Simulation summary

Within r²SCAN+U, Mn₃Cr(PO₄)₄ (P1̄) is found to have a maximum local magnetic moment of 3.33 μB, a spontaneous magnetization of 0.66 T and an E(lowest non-FM order) − E(FM) of 1 meV per magnetic atom. D03-ordered triiron aluminide (u: 2.5, j: 0.82, double counting: fixed, bands: r2scan, kelvin: 600) was studied in r²SCAN+DMFT at 600 K with U = 2.5 eV, J = 0.82 eV and a fixed double counting, where its change in resistivity ρ on lowering the assumed scattering rate from Γ to Γ/10 equals 10 %, its DMFT power factor in the paramagnetic state at 600 K equals 6.2 μW/(cm K²) and its paramagnetic DMFT electronic thermal conductivity at 600 K equals 6.6 W/(m·K). Within r²SCAN+rVV10, K₂SrAu₄ (R3̄m) is found to have a density of 8.62 g cm⁻³, a cohesive energy E_c of 3.16 eV per atom and a N(E_F) of 0.247 per eV per atom. Ti10Ga3Sb3 (Fmm2) was studied in PBEsol with the coupling to phonons, where its Sommerfeld constant γ equals 37.40 mJ/(mol K²). the barium copper sulfur fluoride (100) surface (P4/nmm) was studied in r²SCAN, where its E_surf equals 0.54 J/m^2. the alpha-zirconium (112̄0) surface (P6₃/mmc) was studied in r²SCAN, where its E_surf equals 1.76 J/m^2. In the lab, Zr (α (hcp), P63/mmc) shows a mean surface energy of 1.9 J/m². La₃Pd₆Al₂ (Im3̄m) was studied in r²SCAN, where its magnetization M equals 0.12 μB/atom. Within a thermal average over PBEsol's bands (fitted to HSE06's), Cs₂AgAlCl₆ (Fm3̄m) (carriers: both) is found to have an electron conductivity effective mass (HSE06) of 0.344 m_e. YCo₉Si₂ (I4₁/amd) was studied in r²SCAN, where its cell volume per atom equals 12.2 A^3/atom. Within r²SCAN, Ca₃MoO₆ (P2₁/c) is found to have a density of 4.06 g cm⁻³, a decomposition energy ΔE_d (compound minus competing phases) of 8 meV per atom and a cohesive energy E_c of 5.83 eV per atom. Mg3Nb6O11 (P-3m1) was studied in r²SCAN+rVV10, where its density equals 5.70 g cm⁻³, its decomposition energy ΔE_d (compound minus competing phases) equals -10 meV per atom and its cohesive energy E_c equals 6.60 eV per atom. Within r²SCANh, BaSm2O4 (Pnma) (remark: 4f levels left out) is found to have a calculated E_gap of 4.47 eV. YTa3O9 (P21/m) was studied in G0W0 from r²SCAN (with r²SCAN's spin-orbit coupling added), where its calculated direct bandgap E_g,dir (G0W0 with SOC) equals 5.36 eV and its calculated E_g,dir − E_g (G0W0+SOC) equals 0.15 eV. Within r²SCAN, Ba2La2Se5 (Cmce) is found to have a calculated Kane energy at the minimum direct band gap of 0.21 eV. Within r²SCAN, the Ca₃Ga₂P₄ (001) surface (C2/c) is found to have an E_surf of 0.72 J/m^2. Bi2Ge3O9 (P63/m) was studied in the Bethe-Salpeter equation for an X-ray absorption spectrum (on r²SCAN's bands) (remark: at one of O's 2 sites), where its σ_abs at the first O K-edge XAS peak (BSE) equals 2.30 Mb. Sc3Zn2Al (Cmmm) was studied in r²SCAN+rVV10, where its magnetization M equals 0.00 μB/atom. The (011) surface of Ti5As3 (Pnma) was studied in r²SCAN, where its E_surf equals 1.34 J/m^2. Within r²SCAN, orthorhombic rhodium silicide is found to have a shear elastic modulus of 105 GPa and a Young's modulus of 270 GPa. Ca₆N₃I₂Cl (P3̄m1) was studied in DD-RSH-CAM with spin-orbit coupling, where its calculated bandgap difference (lowest direct − fundamental, DD-RSH-CAM) equals 0.00 eV. Within r²SCAN, Zn₂OTe (I4̄2d) is found to have a density of 6.16 g cm⁻³, a decomposition energy ΔE_d (compound minus competing phases) of 190 meV per atom and a cohesive energy E_c of 2.93 eV per atom. YCo₃Ga₂ (P6/mmm) was studied in r²SCAN, where its shear elastic modulus equals 59 GPa and its Young's modulus equals 154 GPa. Cu₂CoB₂O₆ (P2₁/c) was studied in Boltzmann equation in r²SCAN+U, where its wave-like tunneling fraction of the lattice thermal conductivity at 300 K from the Boltzmann transport equation with r2SCAN+U equals 13.94 % and its average phonon linewidth-to-frequency ratio at 300 K from the Boltzmann transport equation with r2SCAN+U equals 2.17 %. CaGaGe (P6₃/mmc) was studied in r²SCAN, where its rms Fermi velocity equals 4.19 10⁵ m/s, its plasma frequency along the a axis equals 1.82 eV, its intraband plasma frequency for b-axis polarisation equals 1.82 eV and its ω_p,c equals 2.99 eV.